First-principles data

- cubic InSr$_3$O (Pm$\bar{3}$m): PBEsol (remark: without LO-TO splitting) maximum zone-center phonon frequency (no LO-TO splitting) 223 cm^-1
- L12 MnNi3 (Pm-3m), -2% uniaxial strain along [110]: MEAM (force field) (remark: without LO-TO splitting) maximum zone-center phonon frequency (no LO-TO splitting) 332 cm^-1
- Ta3NbAs4Se4 (Pm): MACE-MPA-0 (machine-learned potential) (remark: doubtful: it relaxed to a cell whose proportions differ from the given one's by over 8%; without LO-TO splitting) maximum zone-center phonon frequency (no LO-TO splitting) 216 cm^-1
- RbLiZrF6 (P312), on the lattice of CsLiZrF6: PBEsol (remark: without LO-TO splitting) maximum zone-center phonon frequency (no LO-TO splitting) 559 cm^-1
- tetragonal RbTl$_3$S$_2$ (P$\bar{4}$m2), at 0.5 GPa: PBEsol (remark: without LO-TO splitting) maximum zone-center phonon frequency (no LO-TO splitting) 179 cm^-1
- rhombohedral HfSrO$_3$ (R3c), on the lattice of CaHfO3: r2SCAN (remark: without LO-TO splitting) maximum zone-center phonon frequency (no LO-TO splitting) 887 cm^-1
- cubic CoMn$_2$Ge (F$\bar{4}$3m), -3% biaxial strain in the (001) plane, other dimensions held: PET-OMat-S (machine-learned potential) (remark: without LO-TO splitting) maximum zone-center phonon frequency (no LO-TO splitting) 293 cm^-1
- monoclinic Y$_2$Ge$_2$O$_7$ (C2/m), -1% biaxial strain in the (001) plane: HSE06 (remark: without LO-TO splitting) maximum zone-center phonon frequency (no LO-TO splitting) 989 cm^-1
- rhombohedral Zn$_2$Cd$_2$S$_3$Te (R3m), -3% biaxial strain in the (0001) plane: r2SCAN (remark: without LO-TO splitting) maximum zone-center phonon frequency (no LO-TO splitting) 339 cm^-1
- Pb4GeSn3 (Cmm2): LDA (remark: without LO-TO splitting) maximum zone-center phonon frequency (no LO-TO splitting) 196 cm^-1
- tetragonal RhFe$_2$Ta (I4/mmm): HSEsol (remark: doubtful: it relaxed to a cell whose proportions differ from the given one's by over 8%; without LO-TO splitting) maximum zone-center phonon frequency (no LO-TO splitting) 280 cm^-1
- monoclinic AlGaB$_2$P$_4$ (Pm), -1.6% biaxial strain in the (100) plane: PBE0 (remark: without LO-TO splitting) maximum zone-center phonon frequency (no LO-TO splitting) 762 cm^-1
- tetragonal Al$_4$Ga$_2$PdLa (P4/mmm): HSE06 (remark: without LO-TO splitting) maximum zone-center phonon frequency (no LO-TO splitting) 339 cm^-1
- orthorhombic SnCl$_3$Br (Pmn2$_1$), at 3 GPa: PET-OMat-S+D3(BJ) (machine-learned potential) (remark: without LO-TO splitting) maximum zone-center phonon frequency (no LO-TO splitting) 380 cm^-1
- MnCo (Pmma): MEAM (force field) (remark: without LO-TO splitting) maximum zone-center phonon frequency (no LO-TO splitting) 254 cm^-1
- rhombohedral SnBaTe$_2$ (R$\bar{3}$m): r2SCAN (remark: without LO-TO splitting) maximum zone-center phonon frequency (no LO-TO splitting) 115 cm^-1
- cubic PbIrNb (F$\bar{4}$3m): PBE0+SOC (remark: without LO-TO splitting) maximum zone-center phonon frequency (no LO-TO splitting) 186 cm^-1
- orthorhombic ScYO$_3$ (Imma): optB88-vdW (remark: without LO-TO splitting) maximum zone-center phonon frequency (no LO-TO splitting) 692 cm^-1
- trigonal AlIn$_2$N$_2$P (P3m1): PBEsol (remark: without LO-TO splitting) maximum zone-center phonon frequency (no LO-TO splitting) 717 cm^-1
- tetragonal SrBaNa$_2$As$_2$ (P$\bar{4}$m2): N12 (remark: without LO-TO splitting) maximum zone-center phonon frequency (no LO-TO splitting) 167 cm^-1
- Ta5Co (Cmmm): r2SCAN (remark: without LO-TO splitting) maximum zone-center phonon frequency (no LO-TO splitting) 198 cm^-1
- SrPbSb2O4Cl2 (Amm2): PBEsol (remark: without LO-TO splitting) maximum zone-center phonon frequency (no LO-TO splitting) 573 cm^-1
- corundum-type V$_2$O$_3$ (R$\bar{3}$c): PBEsol (remark: doubtful; without LO-TO splitting) maximum zone-center phonon frequency (no LO-TO splitting) 633 cm^-1
- Sr2PtAu (Amm2): r2SCAN (remark: without LO-TO splitting) maximum zone-center phonon frequency (no LO-TO splitting) 141 cm^-1
- Zr3CN2 (Immm): PET-OMat-S (machine-learned potential) (remark: without LO-TO splitting) maximum zone-center phonon frequency (no LO-TO splitting) 565 cm^-1
- tetragonal Au$_6$PdCd (I4/mmm), at 4 GPa: PBEsol (remark: without LO-TO splitting) maximum zone-center phonon frequency (no LO-TO splitting) 174 cm^-1
- monoclinic AlIn$_2$Cu$_3$O$_6$ (C2/m): PBEsol (remark: without LO-TO splitting) maximum zone-center phonon frequency (no LO-TO splitting) 690 cm^-1
- hexagonal AlRbPH (P6$_3$mc): LDA (remark: without LO-TO splitting) maximum zone-center phonon frequency (no LO-TO splitting) 1684 cm^-1
- tetragonal Al$_2$B$_3$N$_5$ (I$\bar{4}$m2): PBEsol (remark: without LO-TO splitting) maximum zone-center phonon frequency (no LO-TO splitting) 1118 cm^-1
- tetragonal In$_3$NaP$_2$S$_2$ (P$\bar{4}$m2): PBEsol (remark: without LO-TO splitting) maximum zone-center phonon frequency (no LO-TO splitting) 334 cm^-1
- Al3P2Sb (I-4m2): PBEsol (remark: without LO-TO splitting) maximum zone-center phonon frequency (no LO-TO splitting) 410 cm^-1
- trigonal AlSCl (P3m1), +1% uniaxial strain along [1-100]: r2SCAN+D3(BJ) (remark: without LO-TO splitting) maximum zone-center phonon frequency (no LO-TO splitting) 582 cm^-1